wurtzite gallium mononitride in P63mc, Zn-Zn pair (Zn_{Ga}–Zn_{Ga}), net charge -1, electron spin 1/2, roughly Cs local symmetry; r2SCAN on HSE06 geometries; total net spin on gallium atoms: -0.01 electrons; total net spin on nitrogen atoms: 0.93 electrons; total net spin on zinc atoms: 0.08 electrons
monoclinic ZrO2 in P21/c, Ga on Zr's site next to Si on Zr's site, charge 0, spin 1/2, about C1 symmetry; HSE06 hybrid DFT (remark: a lower, rearranged state exists); total net spin on gallium atoms: 0.00 electrons; total net spin on oxygen atoms: 1.03 electrons; total net spin on silicon atoms: -0.01 electrons; total net spin on zirconium atoms: -0.02 electrons
beta-Ga2O3 in C2/m, K on Ga's site, charge +2, spin 2, on the Ga site with 4 O at a mean 1.84 Å, about C1 symmetry; HSE06 hybrid DFT (remark: a lower, rearranged state exists; the ground state is unsure); total net spin on gallium atoms: -0.08 electrons; total net spin on potassium atoms: 0.08 electrons; total net spin on oxygen atoms: 4.00 electrons
periclase (magnesium monoxide), Ga-Ga pair (Ga_{Mg}–Ga_{Mg}), q = +1, S = 1/2, approximately C_2v symmetry; DD-PBE0 on HSE06 geometries (remark: this charge is never the stable one); total net spin on gallium atoms: 0.39 electrons; total net spin on magnesium atoms: 0.09 electrons; total net spin on oxygen atoms: 0.52 electrons